Simulation summary

silanol-terminated SiO₂ (α-cristobalite, (101) face) with 4.9 single ≡Si–OH sites per nm², O atom (in C2H6GaO3; bonded to 2 O) of the adsorbed product of the step O-GaMe2* + O3 → O-GaMe(CH2-OOOH)* (earlier: GaMe3 binds at O-H and loses Me as CH4), surface coverage 0.61 nm⁻² by r2SCAN ΔSCF on r2SCAN+rVV10 geometries (remark: its lab check passed, but had no case like this; the product may have lower forms; less sure, as electrons probably drifted into a level that the hole pulls down) → oxygen 1s ionisation energy referred to the adsorbate-free surface's vacuum level after calibration against a single measured line 540.28 eV, O 1s chemical shift referenced to the substrate's own O 1s line 2.31 eV, final-state term of ΔEB(O 1s) relative to the substrate peak -0.62 eV